With HSE03, we obtain for LiBiF4 (space group I41/a) a calculated energy gap of 6.02 eV.
With PBEsol, we obtain for the (11-20) surface of Ti4RuAlN2 (space group P-6m2) (7.3 Å film) a calculated energy gap of 0.00 eV.
With DD-r²SCANH, we obtain for Na3Ba2SrAsSb2 (space group Amm2) a calculated energy gap of 1.69 eV.
Calculations on monoclinic Mg2CdZnTe4 (space group Cm, monoclinic) with GW (G0W0 from HSE06) yield a calculated energy gap of 2.91 eV.
Calculations on the cubic VW(1 1 0) surface (space group Fd-3m, cubic) (8.7 Å thick film) with HISS yield a calculated energy gap of 0.00 eV.
Calculations on the (100) surface of Sr2Pd4As3 (space group I-4m2) (4.3 Å film) with LDA yield a calculated energy gap of 0.00 eV.
With HSE06+D3, we obtain for tetragonal CaFAt (space group P4/nmm, tetragonal) a calculated energy gap of 3.94 eV.
Calculations on a slab cut parallel to the (100) plane of Ag8Cu (parent-cubic {731} orientation, thickness of about 9 Å, with replacement of the outermost silver by palladium) with BEEF-vdW yield a calculated energy gap of 0.00 eV.
With r²SCAN, we obtain for the tetragonal Cd2SnSiAs4(1 0 0) surface (space group I-4, tetragonal) (9.0 Å thick film) a calculated energy gap of 0.79 eV.
With HSE12s, we obtain for the tetragonal Ni6SnTe2(1 0 0) surface (space group I4mm, tetragonal) (7.5 Å thick film) a calculated energy gap of 0.00 eV.
Calculations on zinc-blende FeN (space group F-43m) with HSE03 yield a calculated energy gap of 0.00 eV.
With HSEsol, we obtain for the cubic HfTiMoCo(1 1 0) surface (space group F-43m, cubic) (8.8 Å thick film) a calculated energy gap of 0.00 eV.